Relaxed structures from a DFT study of interstitial C near the interface of SiO2 on Si3N4

They can include metastable forms and reference structures, such as a clean host or a free molecule. Learned potentials proposed many of the starting structures, and made any amorphous part.

A periodic cell (CH11N81O75Si97, charge +2), relaxed in r2SCAN:
265
Lattice="11.3 0 0 0 11.3 0 0.0291 0.0511 25.4063" pbc="T T T"
O 8.45 8.893 0.037
O 6.299 10.152 0.146
Si 6.894 8.643 0.246
O 10.539 10.676 0.23
O 9.015 5.931 0.277
Si 3.234 9.714 0.292
N 1.781 6.471 0.352
N 10.737 7.902 0.427
Si 9.279 2.325 0.478
O 10.387 3.65 0.579
O 5.049 5.859 0.763
N 4.184 8.328 0.825
N 1.68 9.276 0.855
Si 6.247 4.755 1.03
N 3.778 11.132 1.089
Si 1.279 2.359 1.193
N 8.031 3.113 1.279
Si 3.618 3.904 1.297
C 0.097 4.001 1.251
Si 9.948 6.683 1.328
Si 5.498 10.887 1.304
N 6.254 0.997 1.697
N 9.248 1.002 1.676
O 2.778 2.552 1.697
N 5.186 3.511 1.707
N 6.635 7.973 1.829
Si 10.65 11.283 1.757
N 11.279 5.265 1.892
Si 1.683 6.191 1.983
Si 7.729 1.592 2.143
N 0.585 1.174 2.158
N 2.795 4.975 2.348
N 7.152 5.311 2.416
Si 5.026 8.399 2.382
Si 1.272 9.239 2.534
Si 5.5 2.148 2.763
N 10.985 9.928 2.758
N 5.184 10.031 2.82
Si 7.99 3.903 2.857
Si 7.397 6.942 2.95
N 9.194 7.099 2.851
H 10.222 9.283 2.932
Si 3.749 11.013 2.89
N 1.399 7.548 3.05
N 7.064 2.538 3.488
H 3.759 6.732 3.465
N 2.341 10.211 3.481
Si 11.001 4.57 3.631
N 4.295 1.254 3.654
N 9.503 3.81 3.722
N 4.404 7.471 3.7
N 0.932 3.432 3.791
Si 0.692 1.704 3.883
Si 2.453 4.244 3.866
H 9.704 1.859 4.123
N 10.445 1.258 4.444
Si 9.659 6.733 4.506
N 11.177 6.008 4.569
N 6.851 7.386 4.577
N 2.437 5.672 4.729
Si 1.379 6.932 4.74
N 1.95 1.134 4.909
N 3.469 3.52 5.008
Si 3.526 1.85 5.136
N 8.452 5.547 5.054
Si 1.885 10.7 5.107
H 7.433 2.43 5.236
Si 5.265 7.21 5.176
Si 9.013 4.02 5.499
N 0.319 10.378 5.655
Si 10.274 0.278 5.79
N 9.3 7.755 5.833
Si 7.806 6.831 5.92
N 8.086 2.692 5.983
Si 3.326 4.993 5.989
N 4.891 5.657 6.014
N 1.85 7.696 6.216
N 3.091 10.122 6.206
N 8.916 10.651 6.268
H 5.565 10.667 6.386
H 10.701 5.178 6.518
N 5.083 8.266 6.561
N 4.179 1.515 6.69
N 10.123 4.371 6.704
Si 3.371 8.513 6.81
Si 9.311 9.063 6.905
Si 4.3 11.109 6.963
N 10.75 0.833 7.299
N 2.279 5.158 7.369
Si 5.811 5.243 7.44
N 7.029 6.524 7.387
Si 0.366 10.615 7.378
Si 7.479 2.458 7.581
N 6.075 3.517 7.646
N 7.718 9.124 7.744
Si 1.827 6.781 7.764
Si 7.991 10.87 7.766
N 6.805 0.842 7.915
Si 6.35 8.108 7.876
N 10.771 9.26 7.944
N 1.645 0.184 8.132
Si 4.68 2.53 8.102
N 0.587 3.142 8.244
Si 10.254 3.776 8.283
N 3.177 7.67 8.322
Si 0.542 1.474 8.412
N 8.944 2.681 8.515
Si 1.958 4.045 8.639
N 4.226 10.81 8.682
N 4.912 5.525 8.843
N 3.27 3.072 8.88
N 0.575 6.929 8.942
Si 5.669 0.34 9.243
N 8.894 11.14 9.194
Si 0.238 8.589 9.317
Si 2.602 10.942 9.437
Si 4.308 6.995 9.456
N 5.632 8.119 9.47
Si 9.416 1.437 9.615
N 10.221 4.836 9.617
H 5.264 4.955 9.606
N 5.102 1.832 9.705
N 1.695 9.525 9.866
N 11.103 1.251 9.969
N 1.711 4.812 10.166
H 9.383 4.797 10.18
Si 0.248 5.721 10.23
N 6.483 10.616 10.288
Si 3.575 2.278 10.428
N 2.423 0.972 10.659
Si 8.064 11.148 10.692
N 10.902 8.67 10.899
Si 5.874 9.116 10.861
N 8.442 1.552 10.995
N 3.865 6.476 11.036
H 8.797 7.032 11.054
Si 0.656 0.842 11.386
Si 2.931 5.002 11.364
Si 1.18 9.194 11.478
N 3.686 3.463 11.708
Si 9.969 7.528 11.788
N 11.168 6.238 11.852
O 7.05 8.719 11.937
N 4.465 9.166 11.905
N 8.717 10.727 12.241
Si 3.769 7.625 12.327
N 0.961 10.662 12.281
N 2.039 7.991 12.4
Si 9.093 1.144 12.511
N 10.793 1.58 12.596
O 2.232 5.393 12.786
O 5.63 4.737 12.922
Si 1.155 6.596 12.951
Si 7.443 9.918 13.017
N 6.098 11.05 13.028
Si 4.561 3.53 13.252
N 9.62 8.152 13.34
Si 4.612 10.243 13.315
H 10.199 8.961 13.547
O 3.269 11.139 13.517
O 5.439 2.232 13.573
O 8.065 1.605 13.7
N 4.66 7.04 13.755
Si 1.712 10.742 13.813
Si 6.02 5.951 13.923
O 7.468 6.741 13.914
Si 6.521 1.128 13.965
Si 0.14 1.886 14.129
O 1.261 3.039 14.13
O 0.839 6.868 14.526
Si 8.419 7.934 14.543
O 0.902 0.545 14.638
O 3.641 3.739 14.612
O 1.551 9.409 14.677
N 7.568 9.431 14.664
N 4.84 9.536 14.892
O 10.306 2.253 15.198
O 6.187 5.146 15.334
Si 4.52 7.907 15.25
Si 2.277 3.277 15.388
O 6.382 0.519 15.477
Si 1.541 8.007 15.467
Si 6.274 10.178 15.636
O 3.056 7.603 15.849
O 9.129 7.772 15.982
O 2.441 1.871 16.237
O 5.648 7.397 16.329
O 1.532 4.357 16.395
Si 6.338 5.963 16.72
Si 10.258 2.024 16.792
O 10.519 5.79 16.828
O 0.815 8.241 16.883
O 8.749 1.599 17.111
Si 9.313 6.779 17.239
O 6.12 9.95 17.244
O 0.082 0.966 17.251
O 7.838 6.084 17.333
Si 1.69 0.908 17.363
Si 0.246 4.667 17.37
O 1.975 10.586 17.476
O 10.617 3.372 17.581
O 5.481 5.143 17.781
Si 1.217 9.268 18.084
Si 7.975 1.792 18.504
O 4.667 2.816 18.45
O 7.28 3.252 18.614
Si 5.812 10.786 18.599
O 6.841 0.699 18.667
O 2.239 1.593 18.735
O 9.677 7.496 18.668
O 11.093 9.716 18.727
O 4.364 0.184 18.777
Si 5.809 3.92 18.768
O 0.71 5.116 18.845
Si 3.796 1.653 19.164
O 2.1 8.419 19.184
Si 9.981 8.848 19.524
O 9.077 1.467 19.645
O 8.562 9.581 19.769
O 6.016 9.855 19.919
O 5.752 4.62 20.224
O 3.83 6.552 20.21
Si 0.751 5 20.446
Si 2.507 7.48 20.451
O 3.855 2.079 20.733
O 1.8 3.815 20.797
Si 7.356 9.875 20.82
O 1.309 6.461 20.92
O 10.612 8.757 21.039
Si 4.824 5.609 21.094
Si 8.966 0.997 21.181
O 10.614 4.596 21.166
O 7.658 0.055 21.463
O 10.233 0.088 21.625
Si 3.105 3.239 21.558
O 2.891 8.46 21.706
O 8.927 2.436 21.949
O 3.973 4.546 21.999
O 5.759 6.55 22.011
O 7.228 8.775 22.01
Si 10.833 9.969 22.108
Si 9.998 3.6 22.31
O 1.108 10.269 22.395
Si 6.791 7.457 22.837
O 2.614 2.512 22.919
O 11.238 2.756 22.904
Si 2.195 9.205 22.938
O 8.12 6.584 23.202
O 10.113 9.444 23.473
Si 1.309 3.07 23.641
O 9.306 4.378 23.572
O 1.393 4.738 23.727
O 1.293 8.122 23.776
O 3.696 6.576 24.018
O 3.231 9.809 24.055
Si 8.335 5.43 24.306
N 6.153 7.789 24.407
H 9.323 1.916 24.508
Si 2.548 5.544 24.541
O 6.959 4.805 24.924
O 1.173 2.223 25.029
Si 4.755 7.149 25.14
Si 9.976 9.324 25.058
O 3.312 4.256 25.172
Si 1.088 8.005 25.359

A periodic cell (CH11N81O75Si97), relaxed in r2SCAN:
265
Lattice="11.3 0 0 0 11.3 0 0.0291 0.0511 25.4063" pbc="T T T"
O 6.29 10.172 0.155
O 10.499 10.714 0.248
O 9.017 5.937 0.288
N 1.823 6.522 0.337
Si 6.889 8.665 0.254
Si 3.226 9.72 0.308
O 10.431 3.495 0.353
N 10.723 7.925 0.409
Si 9.211 2.415 0.487
O 5.08 5.871 0.766
N 4.187 8.338 0.827
N 1.667 9.296 0.851
Si 6.259 4.73 1.05
N 3.77 11.137 1.094
Si 1.221 2.427 1.215
N 7.952 3.168 1.333
Si 3.563 3.909 1.343
Si 9.993 6.663 1.342
Si 5.488 10.904 1.317
C 11.221 3.808 1.464
N 6.227 1.02 1.702
N 9.218 1.058 1.702
O 2.75 2.551 1.73
N 5.144 3.531 1.736
Si 10.625 0.034 1.779
N 11.253 5.439 1.841
N 6.644 7.999 1.835
Si 1.586 6.19 1.958
N 0.605 1.154 2.172
Si 7.699 1.622 2.17
N 2.716 4.989 2.362
Si 5.027 8.407 2.384
N 7.111 5.331 2.459
Si 1.245 9.241 2.538
Si 5.457 2.16 2.772
N 10.96 9.944 2.756
N 5.171 10.04 2.827
Si 7.922 3.912 2.923
N 9.188 7.101 2.86
H 10.205 9.283 2.907
Si 3.727 11.018 2.89
Si 7.414 6.96 2.953
N 1.394 7.569 3.054
Si 10.926 4.355 3.258
N 6.994 2.535 3.536
H 3.685 6.805 3.489
N 2.33 10.208 3.487
N 4.268 1.246 3.667
N 4.417 7.469 3.697
N 9.42 3.755 3.767
Si 0.704 1.701 3.878
N 0.915 3.414 3.894
Si 2.386 4.258 3.892
H 9.726 1.875 4.12
N 10.448 1.243 4.441
N 11.177 5.917 4.542
Si 9.7 6.664 4.498
N 6.859 7.404 4.589
N 2.462 5.7 4.745
Si 1.306 6.881 4.72
N 1.941 1.12 4.945
N 3.459 3.524 5.01
Si 3.505 1.855 5.135
N 8.441 5.531 5.084
Si 1.88 10.694 5.102
H 7.428 2.447 5.244
Si 5.273 7.202 5.164
Si 9.042 4.007 5.486
N 0.315 10.37 5.667
Si 10.277 0.279 5.78
N 9.318 7.739 5.83
Si 7.824 6.833 5.914
N 8.088 2.692 5.998
Si 3.338 4.992 5.975
N 4.907 5.649 6.019
N 1.822 7.684 6.216
N 3.08 10.113 6.217
N 8.923 10.646 6.272
H 10.899 4.956 6.355
H 5.561 10.661 6.399
N 5.071 8.255 6.562
N 4.174 1.512 6.7
N 10.182 4.315 6.677
Si 3.35 8.493 6.788
Si 9.315 9.045 6.884
Si 4.289 11.103 6.959
N 10.743 0.828 7.308
N 2.292 5.153 7.379
Si 5.824 5.247 7.434
N 7.036 6.53 7.391
Si 0.361 10.61 7.377
Si 7.484 2.462 7.576
N 6.077 3.517 7.664
Si 1.82 6.775 7.742
N 7.717 9.124 7.746
Si 7.997 10.862 7.755
N 6.813 0.838 7.924
Si 6.345 8.105 7.856
N 10.767 9.26 7.958
N 1.64 0.177 8.143
Si 4.685 2.527 8.096
N 0.599 3.135 8.271
Si 10.266 3.781 8.261
N 3.166 7.668 8.321
Si 0.542 1.47 8.405
N 8.944 2.695 8.528
Si 1.97 4.044 8.637
N 4.228 10.81 8.69
N 4.922 5.527 8.844
N 3.281 3.072 8.893
N 0.584 6.925 8.955
Si 5.674 0.339 9.236
N 8.895 11.142 9.195
Si 0.242 8.581 9.311
Si 4.303 6.995 9.437
Si 2.608 10.938 9.433
N 5.627 8.122 9.465
Si 9.42 1.441 9.604
N 10.228 4.833 9.615
H 5.284 4.966 9.607
N 5.109 1.827 9.714
N 1.702 9.522 9.875
N 11.105 1.246 9.973
N 1.716 4.805 10.176
H 9.4 4.756 10.188
Si 0.253 5.716 10.222
N 6.482 10.62 10.299
Si 3.583 2.273 10.424
N 2.429 0.967 10.671
Si 8.066 11.152 10.683
Si 5.875 9.114 10.845
N 10.909 8.665 10.904
N 8.449 1.552 10.998
N 3.869 6.477 11.033
H 8.801 7.026 11.065
Si 0.668 0.839 11.375
Si 2.937 5.002 11.358
Si 1.182 9.192 11.475
N 3.694 3.461 11.713
Si 9.98 7.522 11.786
N 11.174 6.231 11.858
O 7.043 8.715 11.939
N 4.469 9.165 11.908
N 8.718 10.724 12.239
Si 3.773 7.624 12.317
N 0.96 10.658 12.287
N 2.045 7.993 12.409
Si 9.1 1.138 12.504
N 10.798 1.575 12.599
O 2.246 5.396 12.79
O 5.646 4.734 12.924
Si 1.163 6.593 12.948
Si 7.441 9.917 13.007
N 6.098 11.051 13.034
Si 4.567 3.53 13.246
N 9.631 8.151 13.341
Si 4.613 10.24 13.309
H 10.199 8.972 13.532
O 3.272 11.136 13.526
O 5.45 2.237 13.584
O 8.075 1.598 13.704
N 4.672 7.038 13.752
Si 1.713 10.739 13.811
Si 6.03 5.953 13.919
O 7.48 6.741 13.916
Si 6.529 1.127 13.964
Si 0.149 1.885 14.125
O 1.275 3.036 14.125
O 0.847 6.865 14.528
Si 8.429 7.939 14.54
O 0.91 0.545 14.642
O 3.652 3.741 14.615
O 1.552 9.411 14.687
N 7.572 9.433 14.66
N 4.844 9.535 14.891
O 10.325 2.267 15.2
Si 4.529 7.905 15.243
O 6.203 5.148 15.331
Si 2.285 3.28 15.385
O 6.388 0.52 15.478
Si 1.548 8.005 15.466
Si 6.277 10.178 15.632
O 3.066 7.601 15.843
O 9.132 7.78 15.985
O 2.446 1.875 16.238
O 5.654 7.396 16.327
O 1.537 4.363 16.388
Si 6.346 5.964 16.718
Si 10.271 2.035 16.793
O 10.519 5.79 16.817
O 0.831 8.236 16.887
O 8.756 1.621 17.095
Si 9.321 6.785 17.242
O 6.121 9.95 17.241
O 0.089 0.971 17.252
O 7.844 6.09 17.334
Si 1.698 0.909 17.366
Si 0.256 4.679 17.373
O 1.98 10.587 17.475
O 10.634 3.378 17.585
O 5.485 5.14 17.77
Si 1.231 9.264 18.092
Si 7.985 1.799 18.495
O 4.676 2.822 18.451
O 6.846 0.71 18.634
O 7.286 3.259 18.606
Si 5.822 10.794 18.597
O 2.25 1.593 18.734
O 9.692 7.498 18.668
O 11.103 9.709 18.726
O 4.374 0.193 18.774
Si 5.816 3.928 18.773
O 0.717 5.145 18.837
Si 3.806 1.661 19.175
O 2.125 8.425 19.184
Si 9.993 8.847 19.539
O 9.091 1.458 19.618
O 8.568 9.572 19.76
O 6.034 9.872 19.916
O 5.774 4.643 20.215
O 3.849 6.561 20.215
Si 0.776 5.007 20.445
Si 2.529 7.49 20.467
O 3.871 2.084 20.736
O 1.852 3.836 20.738
Si 7.373 9.882 20.828
O 1.325 6.475 20.91
O 10.623 8.76 21.046
Si 4.847 5.622 21.109
Si 8.999 1.007 21.168
O 10.65 4.588 21.152
O 7.683 0.07 21.441
O 10.263 0.087 21.577
Si 3.113 3.249 21.566
O 2.909 8.476 21.708
O 8.966 2.448 21.909
O 4.005 4.543 21.991
O 5.789 6.569 22
O 7.232 8.791 22.011
Si 10.857 9.982 22.118
Si 10.024 3.612 22.326
O 1.136 10.282 22.361
O 2.6 2.521 22.898
O 11.257 2.772 22.922
Si 6.799 7.477 22.867
Si 2.207 9.218 22.95
O 8.13 6.624 23.228
O 9.27 4.423 23.501
O 10.132 9.495 23.478
Si 1.321 3.076 23.698
O 1.435 4.748 23.704
O 1.281 8.152 23.761
O 3.719 6.568 24.006
O 3.239 9.821 24.06
Si 8.344 5.449 24.326
N 6.137 7.819 24.409
H 8.977 1.937 24.559
Si 2.556 5.556 24.565
O 6.963 4.815 24.921
O 1.284 2.191 25.04
Si 9.972 9.354 25.074
O 3.321 4.275 25.201
Si 4.754 7.145 25.155
Si 1.079 8.022 25.355
O 8.461 8.969 25.386

A periodic cell (CH11N81O75Si97), relaxed in r2SCAN:
265
Lattice="11.3 0 0 0 11.3 0 0.0291 0.0511 25.4063" pbc="T T T"
O 6.253 10.165 0.145
Si 9.668 2.86 0.185
N 1.699 6.467 0.326
Si 6.828 8.656 0.283
Si 3.175 9.768 0.312
N 10.653 7.919 0.431
O 10.308 10.675 0.37
O 8.762 6.154 0.598
O 11.187 3.191 0.685
N 1.617 9.303 0.835
O 4.833 6.009 0.949
N 4.132 8.418 0.858
Si 1.032 2.031 1.004
N 3.733 11.187 1.075
N 8.46 2.972 1.346
Si 5.925 4.881 1.301
Si 5.48 10.99 1.27
Si 3.349 3.795 1.377
N 6.204 1.15 1.524
Si 9.946 6.771 1.536
O 2.441 2.489 1.672
N 4.95 3.567 1.853
N 6.6 7.987 1.869
N 11.104 5.588 2.022
Si 1.448 6.159 1.963
Si 10.361 11.132 1.975
Si 7.793 1.482 2.095
N 0.361 1.037 2.192
N 2.588 4.956 2.339
N 8.845 0.299 2.412
Si 5.008 8.484 2.409
N 7.059 5.281 2.528
Si 1.265 9.228 2.549
Si 5.499 2.178 2.727
Si 8.02 3.858 2.799
N 10.98 9.786 2.847
N 5.186 10.128 2.793
Si 3.724 11.071 2.875
Si 7.362 6.954 3.026
N 9.104 7.191 3.02
N 1.458 7.573 3.063
H 10.273 9.143 3.179
N 7.049 2.554 3.377
Si 10.914 4.68 3.479
H 3.553 7.018 3.506
N 2.338 10.242 3.472
N 4.266 1.298 3.637
N 9.441 3.916 3.747
N 4.379 7.553 3.724
H 9.613 1.235 3.829
Si 0.566 1.768 3.837
N 0.803 3.49 3.768
Si 2.308 4.285 3.883
N 10.359 1.372 4.528
Si 9.625 6.744 4.637
N 6.791 7.391 4.644
N 2.403 5.723 4.741
N 11.14 6.045 4.672
Si 1.317 6.965 4.73
N 1.872 1.185 4.868
N 3.365 3.553 5.009
Si 3.453 1.888 5.095
Si 1.834 10.755 5.07
H 7.365 2.457 5.212
N 8.429 5.566 5.214
Si 5.202 7.239 5.198
Si 9.001 3.997 5.459
N 0.29 10.402 5.685
Si 10.244 0.324 5.805
N 9.228 7.789 5.941
N 8 2.722 5.975
Si 3.271 5.014 5.975
N 4.83 5.689 6.049
Si 7.748 6.851 5.994
N 1.812 7.733 6.228
N 3.036 10.172 6.204
H 10.895 4.894 6.346
N 8.888 10.69 6.309
H 5.527 10.71 6.378
N 10.192 4.221 6.63
N 5.022 8.309 6.589
N 4.123 1.554 6.674
Si 3.308 8.56 6.809
Si 4.254 11.149 6.939
Si 9.258 9.105 6.958
N 10.723 0.86 7.329
N 2.23 5.185 7.381
Si 0.34 10.643 7.384
Si 5.747 5.284 7.465
N 6.95 6.573 7.459
Si 7.429 2.502 7.564
N 6.023 3.558 7.675
Si 1.786 6.811 7.75
N 7.65 9.186 7.796
Si 7.942 10.919 7.765
N 6.756 0.881 7.926
Si 6.282 8.162 7.889
N 10.735 9.309 7.994
Si 4.637 2.554 8.082
N 1.613 0.205 8.162
Si 10.232 3.784 8.242
N 0.566 3.153 8.309
N 3.123 7.708 8.336
Si 0.513 1.49 8.432
N 8.892 2.721 8.527
Si 1.93 4.072 8.643
N 4.197 10.84 8.674
N 3.236 3.095 8.887
N 4.841 5.55 8.873
N 0.554 6.964 8.967
Si 5.631 0.37 9.236
N 8.838 11.194 9.208
Si 0.225 8.62 9.329
Si 2.587 10.964 9.439
Si 4.248 7.03 9.458
N 5.565 8.162 9.495
Si 9.378 1.482 9.622
N 10.2 4.855 9.587
H 5.207 4.989 9.635
N 5.066 1.858 9.707
N 1.69 9.549 9.895
N 11.067 1.261 9.996
H 9.316 4.908 10.072
N 1.684 4.832 10.184
Si 0.22 5.739 10.215
N 6.428 10.663 10.326
Si 3.548 2.301 10.416
N 2.404 0.99 10.682
Si 8.018 11.192 10.694
N 10.898 8.699 10.923
Si 5.831 9.151 10.867
N 8.418 1.588 11.03
N 3.83 6.502 11.055
H 8.784 7.071 11.06
Si 0.649 0.849 11.386
Si 2.905 5.022 11.367
Si 1.175 9.21 11.493
N 3.687 3.489 11.702
Si 9.968 7.551 11.785
N 11.145 6.249 11.857
O 7.01 8.731 11.944
N 4.436 9.189 11.946
N 8.69 10.735 12.234
Si 3.75 7.639 12.339
N 0.965 10.672 12.311
N 2.02 8.002 12.432
Si 9.083 1.141 12.52
N 10.777 1.563 12.619
O 2.209 5.397 12.804
O 5.669 4.753 12.878
Si 1.133 6.602 12.954
Si 7.428 9.921 13.012
N 6.084 11.05 13.073
Si 4.601 3.54 13.204
N 9.635 8.177 13.344
Si 4.594 10.249 13.35
H 10.182 9.016 13.515
O 5.491 2.254 13.557
O 3.259 11.152 13.59
O 8.09 1.575 13.757
N 4.676 7.037 13.754
Si 1.698 10.733 13.844
Si 6.046 5.962 13.887
O 7.493 6.758 13.902
Si 6.532 1.127 13.992
O 1.383 2.906 14.023
Si 0.164 1.858 14.123
O 0.829 6.864 14.541
Si 8.442 7.948 14.541
O 3.701 3.733 14.586
O 0.844 0.494 14.691
O 1.568 9.398 14.714
N 7.581 9.435 14.665
N 4.845 9.523 14.923
O 10.42 2.364 15.23
Si 2.339 3.212 15.307
O 6.237 5.133 15.284
Si 4.536 7.885 15.254
O 6.375 0.515 15.509
Si 1.555 7.987 15.479
Si 6.291 10.164 15.636
O 3.072 7.569 15.849
O 9.153 7.764 15.984
O 2.494 1.833 16.212
O 1.533 4.301 16.243
O 5.668 7.36 16.326
Si 6.381 5.93 16.678
Si 10.338 2.054 16.809
O 10.565 5.764 16.797
O 0.852 8.21 16.912
O 8.821 1.603 17.059
Si 9.355 6.746 17.22
O 6.197 9.882 17.242
O 0.144 0.986 17.284
Si 0.329 4.652 17.29
O 7.881 6.044 17.3
Si 1.754 0.886 17.363
O 1.994 10.559 17.496
O 10.691 3.385 17.637
O 5.535 5.077 17.718
Si 1.262 9.231 18.116
O 4.766 2.767 18.395
Si 8.037 1.734 18.454
O 6.906 0.642 18.622
O 7.361 3.2 18.593
Si 5.89 10.715 18.597
O 4.442 0.118 18.733
O 2.351 1.56 18.723
Si 5.893 3.884 18.727
O 0.995 5.116 18.679
O 9.732 7.419 18.664
O 11.138 9.639 18.788
Si 3.917 1.601 19.131
O 2.182 8.402 19.199
O 9.149 1.354 19.563
Si 10.034 8.742 19.573
O 8.601 9.453 19.807
O 6.08 9.801 19.931
O 5.874 4.636 20.155
O 3.929 6.528 20.168
Si 1.042 4.899 20.268
Si 2.605 7.444 20.454
O 2.127 3.763 20.627
O 4.084 2.007 20.692
O 10.915 4.306 20.846
O 1.429 6.367 20.85
Si 7.406 9.783 20.863
Si 9.07 0.851 21.092
Si 4.943 5.605 21.056
O 10.646 8.606 21.087
O 7.731 11.29 21.435
Si 3.352 3.187 21.52
O 10.325 11.231 21.471
O 2.953 8.375 21.741
O 9.176 2.297 21.845
Si 10.414 3.309 22.004
O 4.175 4.506 21.973
O 5.821 6.577 21.969
O 7.276 8.73 22.087
Si 10.9 9.864 22.12
O 1.178 10.195 22.301
O 0.266 2.511 22.74
O 2.886 2.455 22.862
Si 6.764 7.436 22.942
Si 2.225 9.149 22.957
O 9.684 4.388 23.083
O 8.007 6.469 23.394
O 10.178 9.51 23.513
Si 1.56 2.861 23.654
O 1.47 4.55 23.694
O 1.257 8.12 23.767
O 3.645 6.522 24.051
O 3.227 9.8 24.058
C 9.285 4.249 24.278
N 6.045 7.771 24.46
Si 2.486 5.486 24.597
Si 8.056 5.565 24.738
H 9.624 1.627 24.872
O 1.483 1.79 24.866
Si 9.89 9.336 25.1
O 3.288 4.22 25.228
O 6.711 4.821 25.226
Si 4.616 7.195 25.209
O 8.366 8.889 25.228
Si 1.011 8.013 25.365
